{"compound": "Pt(111) slab with a p(2×2) array of O adatoms in threefold fcc positions (¼ monolayer)", "system": "O atom (in C9H9O3Ru; bonded to C; O-C 1.14 Å) of the adsorbed product of the step Ru(dmbd)(CO)3 → C9H9O3Ru* + H* (Ru(dmbd)(CO)3 dissociates at a C-H bond of one of the diene's methyls; dmbd = 2,3-dimethylbutadiene), areal coverage of 0.94 per square nanometer", "method": "r2SCAN+rVV10", "remark": "the program warned about the relaxation's electronic state; the product may have lower forms", "Δz above the uppermost heavy atom of the adsorbate-free surface [Å]": 3.4}
{"compound": "clean Ru(0001)", "system": "band of the C-H stretch of CH3 bonded to three Ru (one mode per cell) at the reacting site after the step AlMe2(OiPr) → AlMe(OiPr)* + Me*, A_cell = 1.0 nm²", "method": "PBEsol", "remark": "not checked against measurements; the product may have lower forms", "IR intensity per cell from the dynamic dipole normal to the surface [km/mol]": 0.0}
{"compound": "Ga-doped layered hexagonal ZnO with charge-compensating cation vacancies (Ga on 8.33%, vacancies on 4.17% of cation sites), layers held flat", "system": "zero pressure, one Zn₄₂Ga₄O₄₈ SQS", "method": "PBEsol", "remark": "not checked against measurements", "energy referenced to the wurtzite polymorph [meV per formula unit]": 94.3}
{"compound": "interfacial N dangling bond backed by two Si and one Ga, with H added, in Si₃N₄ on the polar faces of GaN", "system": "Si₃N₄/GaN interface #1 (Ga-polar, (0001)), 1.4 Å on the amorphous Si₃N₄ side", "method": "HISS", "remark": "one site in one model; a lower structure may be missing; not checked against measurements", "hydrogen binding energy referenced to the isolated atom (Fermi energy at the center of the GaN bandgap, positive if favorable) [eV]": 3.81, "H binding energy relative to the gas-phase atom (positive when bound, electron chemical potential at the GaN CBM) [eV]": 1.78}
{"compound": "HfZrO₄", "space_group": "Pc", "system": "magnesium-for-hafnium substitution next to a nitrogen-for-oxygen substitution, polar orthorhombic phase, Hf and Zr in alternate (001) planes, charge +2, at a 3-fold site of O, C1 symmetry, local vibrational mode: the 2nd highest of 2, an asymmetric O-N-O stretch", "method": "r²SCAN", "remark": "its lab check passed, but had no case like this", "harmonic vibrational frequency [cm-1]": 926, "ν̃_harm (¹⁴N → ¹⁵N at the defect's N) [cm-1]": 907}
{"compound": "hydrogen-terminated In₀.₂₅Ga₀.₇₅N(0001) surface", "system": "reaction H* + H* → H2(g) (recombinative desorption) at two neighbouring top atoms (Ga-H and Ga-H), 0.75 ML H coverage, 1.11 nm² surface cell", "method": "transition-state theory on rev-vdW-DF2//r2SCAN+rVV10", "remark": "r2SCAN+rVV10 missed its lab check on barriers; one random arrangement of the alloy", "log10 of the rate coefficient for crossing the barrier, in s⁻¹, at 700 °C": 3.2, "log10 of the rate coefficient for crossing the barrier, in s⁻¹, at 900 °C": 5.2, "log10 of the rate coefficient for crossing the barrier, in s⁻¹, at 1100 °C": 6.6}
{"compound": "amorphous InGaO_x (In/Ga = 3/1)", "system": "O atom (bonded to 2 In and 1 Ga at 1.89 to 2.20 Å), non-defective cell, melt-quench realization 8", "method": "HSE06 on r2SCAN geometries", "remark": "such values missed their lab check; a learned potential made the glass", "electric quadrupole coupling constant C_Q of the O-17 nucleus [MHz]": 5.09}
{"compound": "reaction AlCl3* → AlCl2* + Cl* on Al-terminated γ-TiAl(110) precovered with 4.4 N(CH3)2 per nm²", "system": "lateral cell area: 1.37 nm²", "method": "harmonic transition-state theory on r2SCAN+rVV10//rev-vdW-DF2", "remark": "the same calculation in rev-vdW-DF2 missed its lab check on clean surfaces' barriers; the saddle has no imaginary mode on a rigid slab; the layer rearranges into a higher form than its reference, and a lower one may exist; any barrier to entering the layer is left out; the slab's lower magnetic state isn't used; may be too fast, as any rise to the separated fragments isn't counted", "log10 of the reactive uptake coefficient at 300 °C, excluding site blocking by the layer": 0.0}